Calculated properties

A N–Sr defect pair (NO–SrHf) in ferroelectric orthorhombic hafnium(IV) oxide (charge 0, spin 1/2, on the O site with 3 Hf at a mean 2.10 Å, about C1 symmetry, nucleus: O with 3 Hf at 1.99 to 2.18 Å, 2.72 Å from the atom with the most spin) was studied in HSE (remark: the electron may be partly the host's own), where its ¹⁷O A_iso equals -6.17 MHz, its uniaxial hyperfine constant b of the oxygen-17 nucleus (A∥ = a + 2b) equals -3.17 MHz, its ¹⁷O nuclear quadrupole coupling e²Qq/h equals 1.09 MHz, its η_EFG equals 0.69, its Voronoi spin population of the atom equals 0.017 electrons and its site-projected net spin of s character (PAW sphere) equals 0.001 electrons. A Mg–Cu defect pair (Mg_Al–Cu_i) in α-aluminum(III) oxide (space group R-3c, #167) (charge +1, spin 1/2, about C1 symmetry, nucleus: O with 3 Al at 1.86 to 2.04 Å, 1 Cu at 1.95 Å and 1 Mg at 2.08 Å, 1.95 Å from the atom with the most spin) was studied in r²SCAN on HSE06 geometries (remark: in a test radical the isotropic part was over 25% off the all-electron value), where its ¹⁷O A_iso equals -34.3 MHz and its uniaxial hyperfine constant b of the oxygen-17 nucleus (A∥ = a + 2b) equals -15.8 MHz. Within r²SCAN on HSE06 geometries, an Y dopant on a Hf site (YHf) in tetragonal hafnium(IV) silicate (space group I41/amd, #141) (charge 0, spin 1/2, about C1 symmetry, nucleus: O with 1 Si at 1.66 Å and 2 Hf at 2.11 to 2.82 Å, with the most spin) (remark: the defect's images may have set the spin's place; in a test radical the isotropic part was over 25% off the all-electron value) is found to have a ¹⁷O A_iso of -75.1 MHz and a uniaxial hyperfine constant b of the oxygen-17 nucleus (A∥ = a + 2b) of -78.5 MHz. Within DD-PBE0 on HSE06 geometries, Ti on Ge's site in alpha-quartz GeO2 (space group P3121) (charge +1, spin 1/2, about C1 symmetry, nucleus: O with 1 Ge at 1.76 Å and 1 Ti at 1.76 Å, 2.88 Å from the atom with the most spin) (remark: a lower, rearranged state exists) is found to have a ¹⁷O A_iso of -2.86 MHz, a uniaxial hyperfine constant b of the oxygen-17 nucleus (A∥ = a + 2b) of -3.75 MHz, a ¹⁷O nuclear quadrupole coupling e²Qq/h of -4.71 MHz and a Voronoi spin population of the atom of 0.020 electrons. Within HSE, a Cl–Nb defect pair (ClO–NbZr) in monoclinic zirconium(IV) oxide (space group P21/c, #14) (charge 0, spin 1, on the O site with 3 Zr at a mean 2.09 Å, about C1 symmetry, nucleus: O with 3 Zr at 2.14 to 2.29 Å and 1 Nb at 2.23 Å, 2.23 Å from the atom with the most spin) is found to have a ¹⁷O A_iso of 1.01 MHz, a uniaxial hyperfine constant b of the oxygen-17 nucleus (A∥ = a + 2b) of 1.70 MHz, a ¹⁷O nuclear quadrupole coupling e²Qq/h of -1.60 MHz, a η_EFG of 0.20, a Voronoi spin population of the atom of 0.054 electrons and a p-orbital spin population in the atom's PAW sphere of 0.010 electrons. Within HSE, a B–vacancy defect pair (BMg–VMg) in magnesium monoxide (charge 0, spin 1/2, about Cs symmetry, nucleus: O with 6 Mg at 2.08 to 2.14 Å, 2.93 Å from the atom with the most spin, mean of 2 alike) (remark: HSE06, which gave the structure, may spread the hole too far) is found to have a ¹⁷O A_iso of -2.04 MHz, a uniaxial hyperfine constant b of the oxygen-17 nucleus (A∥ = a + 2b) of -5.01 MHz, a ¹⁷O nuclear quadrupole coupling e²Qq/h of -0.68 MHz, a η_EFG of 0.67, a Voronoi spin population of the atom of 0.027 electrons and a site-projected net spin of s character (PAW sphere) of 0.001 electrons. Within DD-PBE0 on HSE06 geometries, a N–Zn defect pair (NO–ZnIn) in bixbyite diindium trioxide (charge -1, spin 1/2, on the In site with 6 O at a mean 2.19 Å, about C1 symmetry, nucleus: O with 3 In at 2.13 to 2.22 Å and 1 Zn at 2.20 Å, 2.92 Å from the atom with the most spin) is found to have a ¹⁷O A_iso of -7.57 MHz, a uniaxial hyperfine constant b of the oxygen-17 nucleus (A∥ = a + 2b) of -4.24 MHz, a ¹⁷O nuclear quadrupole coupling e²Qq/h of 1.59 MHz and a Voronoi spin population of the atom of 0.022 electrons. A Fe–S defect pair (FeGa–SO) in monoclinic gallium sesquioxide (charge 0, spin 5/2, on the O site with 3 Ga at a mean 1.91 Å and the Ga site with 6 O at a mean 2.00 Å, about C1 symmetry, nucleus: O with 2 Ga at 1.84 Å and 1 Fe at 1.94 Å, 1.94 Å from the atom with the most spin) was studied in DD-PBE0 on HSE06 geometries, where its ¹⁷O A_iso equals -16.2 MHz, its uniaxial hyperfine constant b of the oxygen-17 nucleus (A∥ = a + 2b) equals -1.72 MHz, its ¹⁷O nuclear quadrupole coupling e²Qq/h equals 5.73 MHz and its Voronoi spin population of the atom equals 0.119 electrons. Within DD-PBE0 on HSE06 geometries, a F–N defect pair (FO–NO) in ordered Hf0.5Zr0.5O2 (space group Pc, #7) (polar orthorhombic phase, Hf and Zr in alternate (001) planes, charge +1, spin 1/2, on the O site with 1 Hf and 2 Zr at a mean 2.11 Å and the O site with 2 Hf and 1 Zr at a mean 2.11 Å, about C1 symmetry, nucleus: O with 2 Zr at 2.03 to 2.14 Å and 1 Hf at 2.14 Å, 2.82 Å from the atom with the most spin) (remark: this charge is never the stable one) is found to have a ¹⁷O A_iso of -9.11 MHz, a uniaxial hyperfine constant b of the oxygen-17 nucleus (A∥ = a + 2b) of -4.12 MHz, a ¹⁷O nuclear quadrupole coupling e²Qq/h of 1.73 MHz and a Voronoi spin population of the atom of 0.023 electrons. An Os dopant on a Ti site (OsTi) in tetragonal strontium titanium trioxide (charge 0, spin 1, about C1 symmetry, nucleus: O with 1 Ti at 1.89 Å, 1 Os at 2.00 Å and 3 Sr at 2.74 to 2.80 Å, 2.0 Å from the atom with the most spin) was studied in r²SCAN on HSE06 geometries (remark: some of the distortion may be the host's own; in a test radical the isotropic part was over 25% off the all-electron value), where its ¹⁷O A_iso equals -2.02 MHz and its uniaxial hyperfine constant b of the oxygen-17 nucleus (A∥ = a + 2b) equals -2.39 MHz. Within r²SCAN on HSE06 geometries, interstitial K in α-quartz SiO2 (space group P3221) (charge 0, spin 1/2, about C1 symmetry, nucleus: O with 2 Si at 1.60 to 1.62 Å, 3.32 Å from the atom with the most spin) (remark: this charge is never the stable one; in a test radical the isotropic part was over 25% off the all-electron value) is found to have a ¹⁷O A_iso of -8.70 MHz and a uniaxial hyperfine constant b of the oxygen-17 nucleus (A∥ = a + 2b) of -0.84 MHz.